Calculated properties

At the RPBE//r2SCAN+rVV10 level, the reaction O-H* + O-As(NMe2)2* → (O)2As(NMe2)* + HNMe2 (later ligand exchange; following O-H* + As(NMe2)3 → O-As(NMe2)2* + HNMe2; the grafted As is bonded to one O of the surface) on amorphous SiO2 with 4.1 OH per nm² (1.45 nm² cell) (remark: r2SCAN+rVV10 missed its lab check on barriers; a lower path may exist; one patch of a glass that a learned potential made; the saddle covers only part of the step) shows an activation barrier of 0.71 eV and a reverse barrier (from the adsorbed products) of 0.60 eV.

According to rev-vdW-DF2, the reaction Al(C2H5)(Cp)* → Al(C2H5)* + (Cp)* on Al/Cu-terminated η2-CuAl(001) (axes b < c < a) (remark: this method missed its lab check) has an activation barrier from the adsorbed reactant of 0.03 eV.

According to HSE06 ΔSCF on r2SCAN geometries, a Pt_{C} center in diamond (carbon) (charge 0, atom: C with 4 C at 1.53 to 1.59 Å, 2.7 Å from the defect) (remark: such values missed their lab check; the ground state's spin is unsure; one k-point can split like atoms by about 0.3 eV) has a core-level C 1s binding-energy shift (relative to the perfect crystal) of 0.26 eV.

According to r2SCAN ΔSCF on r2SCAN+rVV10 geometries, an O atom (in OH; bonded to H, and to 3 W of the surface) of the adsorbed product of the step H2O → OH* + H* (H2O dissociates at a bond to H) on bare W(110) surface (at a coverage of 0.88/nm²) (remark: not checked against measurements; the product may have lower forms) has a core-level O 1s binding-energy shift (relative to O bonded to 2 H in gaseous H2O, after adding the adsorbate-free surface's work function) of -2.30 eV, an initial-state part of the O 1s shift (relative to O bonded to 2 H in gaseous H2O, after adding the adsorbate-free surface's work function) of 2.66 eV and a final-state (screening) part of the O 1s shift (relative to O bonded to 2 H in gaseous H2O, after adding the adsorbate-free surface's work function) of -4.96 eV.

At the CCSD(T)//ωB97X-D3(BJ) level, the gas-phase ion-pair formation e⁻ + InMe2(iBu) → InMe(iBu)⁺ + CH3⁻ + e⁻ (remark: not checked against measurements) shows a thermochemical threshold energy at 0 K of 8.25 eV.

At the PBEsol ΔSCF on HSE06 geometries level, a Ga atom (bonded to 1 H at 1.83 Å and 4 N at 1.97 to 2.02 Å; bonded to the added H; 3.5 Å into the GaN from the interface at the Ga face (0001) of GaN) at interstitial H (charge -1; 2.9 Å into the GaN from the interface at the Ga face (0001) of GaN) in a stack of pseudomorphic Al0.25Ga0.75N on GaN(0001) (remark: atoms' shifts narrowly missed their lab check; one small model of the interface; the alloy is an ordered stand-in) shows a core-level Ga 2p binding-energy shift (relative to the same atom without the defect) of -0.67 eV, an initial-state part of the Ga 2p shift (relative to the same atom without the defect) of -0.65 eV and a final-state (screening) part of the Ga 2p shift (relative to the same atom without the defect) of -0.02 eV.

According to HSE06 hybrid DFT, In on Hf's site next to La on Hf's site in monoclinic HfO2 (P21/c) (charge -1, spin 1/2, about C1 symmetry, nucleus: O with 1 O at 2.12 Å and 3 Hf at 2.16 to 2.18 Å, with the most spin) (remark: this charge is never the stable one) has an isotropic ¹⁷O hyperfine coupling a of -72.8 MHz, an axial ¹⁷O hyperfine coupling b (A∥ = a + 2b) of -80.1 MHz, a quadrupole coupling eQVzz/h of ¹⁷O of -7.33 MHz, a field-gradient asymmetry η of 0.18, a net spin on the atom (in its Voronoi cell) of 0.489 electrons and a net s spin on the atom (in its PAW sphere) of 0.012 electrons.

According to r2SCAN meta-GGA, the (O_{P} + C_{P}) complex in InP (indium monophosphide) (global-minimum configuration found for each charge state) has a lowest principal value of the elastic dipole (positive if it expands the crystal) (charge 0) of -17.2 eV, a middle principal value of the elastic dipole (positive if it expands the crystal) (charge 0) of -16.9 eV and a highest principal value of the elastic dipole (positive if it expands the crystal) (charge 0) of -9.4 eV.

At the DD-RSH-CAM level, an Ar_{i} center in rutile germanium(IV) oxide shows a distance from the Ar atom to its nearest neighbour, O (charge 0) of 2.24 Å.

At the HSE06 hybrid DFT level, an Ag_{Si} center in 3C-carborundum (3C polytype, charge 0, spin 3/2, about Td symmetry, nucleus: C with 3 Si at 1.85 Å and 1 Ag at 2.14 Å, 2.14 Å from the atom with the most spin, mean of 4 alike) shows an isotropic ¹³C hyperfine coupling a of 15.0 MHz, an axial ¹³C hyperfine coupling b (A∥ = a + 2b) of 12.9 MHz, a net spin on the atom (in its Voronoi cell) of 0.443 electrons, a net s spin on the atom (in its PAW sphere) of 0.014 electrons and a net p spin on the atom (in its PAW sphere) of 0.238 electrons.

According to HSE06 hybrid DFT, a W_{Al} center in AlN (aluminium nitride) (charge +1, spin 1, about C3v symmetry, nucleus: N with 3 Al at 1.90 to 1.92 Å and 1 W at 1.97 Å, 1.97 Å from the atom with the most spin, mean of 3 alike) has a net p spin on the atom (in its PAW sphere) of 0.021 electrons.

According to DFT-LDA, polar o-Hf0.75Zr0.25O2 with 12.5% of the cations replaced by Ga and 3.12% of the O sites left vacant as compensation (fully relaxed Hf21Zr7Ga4O62 supercell, one special quasi-random structure) (remark: not checked against measurements) has a Hill bulk modulus of 202 GPa and a Hill shear modulus of 88 GPa.